O2 on Ti(0001), with oxygen at 3/8 ML, away from the pair by r²SCAN (our DFT code) → O2 dissociation barrier 0.00 eV, O2 dissociative adsorption energy -11.8 eV, work function before O2 arrives 4.34 eV
O2 on W(110) precovered with 1/4 ML O by BEEF-vdW (Quantum ESPRESSO) → O2 dissociation barrier 0.00 eV, O2 dissociative adsorption energy -7.71 eV, work function before O2 arrives 5.07 eV
O2 on Co(0001) at +4% strain, bare by the mean of r²SCAN and BEEF-vdW → O2 dissociation barrier 0.00 eV, O2 dissociative adsorption energy -5.31 eV, work function before O2 arrives 4.78 eV
O2 on Os(0001) precovered with 3/4 ML O by r²SCAN (VASP) → O2 dissociation barrier 0.69 eV, O2 dissociative adsorption energy -2.53 eV, work function before O2 arrives 6.08 eV